Calculated properties

anisotropic Eliashberg theory in r2SCAN run on rhombohedral Rb2Na2Se (R-3m) finished: superconducting temperature by anisotropic Eliashberg theory in r2SCAN = 0.0 K
r²SCAN run on tetragonal Ta9MnFe10Sb10 (P-4m2) finished: energy of formation = -0.16 eV/atom
r2SCAN+rVV10 run on trigonal Ca2GeSe3 (P-3m1) finished: calculated band gap = 1.83 eV
r²SCAN run on orthorhombic Mn2Fe3Ga3 (Pmmm) finished: density = 7.80 g/cm³, energy above competing phases = 48 meV/atom, cohesive energy = 3.75 eV/atom, states at Fermi level = 0.52 per eV per atom
r²SCAN run on triclinic KNa4Ca4(AsO4)4F (P1) finished: net moment = 0.00 μB/atom
r2SCAN+rVV10 run on triclinic SiPF7 (P1), (1 0 -1)-oriented surface finished: surface energy = 0.11 J/m2
r²SCAN run on monoclinic La2YTa3O12 (C2/c) finished: shear modulus = 61 GPa, Young's modulus = 159 GPa
HSE run on trigonal HgSe7 (P3_121) finished: calculated band gap = 1.83 eV
optB86b-vdW run on tetragonal AuPbBi (P4/nmm) finished: density = 12.96 g/cm³, states at Fermi level = 0.465 per eV per atom
r2SCAN+rVV10 run on monoclinic GeSiTe3 (C2), temperature: 300 finished: lattice thermal conductivity in its best direction at 300 K by the Boltzmann equation in r2SCAN = 0.96 W/(m K), mean lattice thermal conductivity with one isotope of each element at 300 K by the Boltzmann equation in r2SCAN = 0.77 W/(m K), share of the heat-carrying phonons' scattering that is by four-phonon collisions at 300 K by the Boltzmann equation in r2SCAN = 19.4 %, free path beyond which half of the heat is carried at 300 K by the Boltzmann equation in r2SCAN = 31.9 nm, lattice thermal conductivity along a at 300 K by the Boltzmann equation in r2SCAN = 0.80 W/(m K), lattice thermal conductivity along b at 300 K by the Boltzmann equation in r2SCAN = 0.96 W/(m K)
r²SCAN run on rhombohedral W3N2 (R-3m), (01-12)-oriented surface finished: surface energy = 2.63 J/m2
r²SCAN run on monoclinic Sc6C2O2N (C2/m) finished: volume = 13.0 Å³/atom